DFT results

Q: What does r²SCAN+rVV10 give for Ge1 Hg1 S1 (space group Pmmn)?
A: The interband contribution to ε_2 at 3 eV is 15 and the interband contribution to ε_2 at 5 eV is 8.1.

Q: What does r2SCAN give for CaScNi2P2 (space group P-3m1)?
A: The interband contribution to ε_2 at 3 eV is 7.4 and the interband contribution to ε_2 at 5 eV is 8.0.

Q: What does r2SCAN give for Al3 Au6 La1 (space group P1)?
A: The interband contribution to ε_2 at 3 eV is 12 and the interband contribution to ε_2 at 5 eV is 5.8.

Q: What does r2SCAN give for Ga1 Li1 (space group Fd3̄m)?
A: The interband contribution to ε_2 at 0.5 eV is 1.6, the interband contribution to ε_2 at 0.75 eV is 6.2, the interband contribution to ε_2 at 1 eV is 30, the interband contribution to ε_2 at 1.25 eV is 38, the interband contribution to ε_2 at 1.5 eV is 36 and the interband contribution to ε_2 at 2 eV is 27.